First-principles data

HSE06 hybrid DFT run on tetragonal SmRuGe (No. 129) finished: near-Fermi-level density of states (DOS, window half-width ≈ 0.2 eV) = 0.306 states/eV per atom, spin polarisation in the vicinity of the Fermi level = 70.11 %, highest spin magnetic moment among all atomic sites = 5.809 Bohr magnetons
r2SCAN+D3(BJ) run on NbCdI4 (C2/m) finished: formation energy = -0.65 eV per atom
sX-LDA run on Mg4ZnTe5 (R3m) finished: theoretical electronic band gap = 2.25 eV
vdW-DF-cx run on tetragonal Fe₂RhCo₂NiGa₂ (No. 115) (remark: doubtful: it includes the strain energy of another functional's geometry) finished: formation energy = -0.21 eV per atom
MS-PBEl run on D022 VPt3 (I4/mmm) finished: near-Fermi-level density of states (DOS, window half-width ≈ 0.2 eV) = 0.795 states/eV per atom, average Fermi velocity = 3.809 10⁵ m/s, spin polarisation in the vicinity of the Fermi level = 34.86 %, highest spin magnetic moment among all atomic sites = 1.112 Bohr magnetons; vs measured: VPt3 (phase not stated): ordered moment = 1 μB (for V, 1.7 K, atomically ordered)
DFT-LDA run on rhombohedral ordered InSe₀.₅S₀.₅ (No. 160) finished: mean atomic volume = 26.1 Å3/atom
rVV10 run on triclinic C₂₆H₁₂Se₈ (No. 2) finished: hole effective mass (harmonic mean over directions) = 1.890 m_0, arithmetic mean of the Voigt and Reuss shear moduli = 5.45 GPa, VRH Young's modulus = 14.54 GPa, VRH Poisson's ratio = 0.335
PET-OMat-S (machine-learned potential) run on monoclinic CdScAlS₂Te₂ (No. 5) finished: arithmetic mean of the Voigt and Reuss shear moduli = 11.72 GPa, VRH Young's modulus = 30.39 GPa, VRH Poisson's ratio = 0.296, polycrystalline longitudinal sound velocity = 3.224 km s⁻¹, polycrystalline transverse sound velocity = 1.734 km s⁻¹, θD from the mean sound velocity = 184.2 K